First-principles data

Formula & Symmetry & Method & Result \\
\hline
Sc4Rh2PdIn & R-3m & DFT-r2SCAN & average partial charge on scandium by Bader partitioning 1.56 e; average partial charge on rhodium by Bader partitioning -1.84 e; average partial charge on palladium by Bader partitioning -1.56 e; average partial charge on indium by Bader partitioning -0.99 e \\
NbRuRhAu & Pmmm, #47 & DFT-r2SCAN & average partial charge on niobium by Bader partitioning 1.47 e; average partial charge on ruthenium by Bader partitioning -0.28 e; average partial charge on rhodium by Bader partitioning -0.44 e; average partial charge on gold by Bader partitioning -0.75 e \\
Tl2Cu3CrF12 & C2/m & r2SCAN+U & average partial charge on thallium by Bader partitioning 0.93 e; average partial charge on copper by Bader partitioning 1.46 e; average partial charge on chromium by Bader partitioning 2.32 e; average partial charge on fluorine by Bader partitioning -0.71 e \\
Rb3SnBiSb2 & Cm & r2SCAN+rVV10 & average partial charge on rubidium by Bader partitioning 0.72 e; average partial charge on tin by Bader partitioning -0.11 e; average partial charge on bismuth by Bader partitioning -0.94 e; average partial charge on antimony by Bader partitioning -0.56 e \\